Simulation summary

vitreous Si4O5N2, reaction Si-O + H2 → Si-H + H-O of one molecule with one Si-O bond, for one representative 1.63 Å Si–O bond, attacked Si coordinated by 2 O and 2 N, leaving O by 2 Si, Si–O–Si angle 152° by r²SCAN on r²SCAN+rVV10 geometries (remark: not checked against measurements; a learned potential made the glass) -> energy of the pre-reaction complex relative to the gas-phase molecule and the bare glass -0.05 eV